Task: estimate the mBJ result for MgCo<sub>2</sub>Be<sub>8</sub>Si (P-4m2).
Answer: calculated mBJ band gap 0.00 eV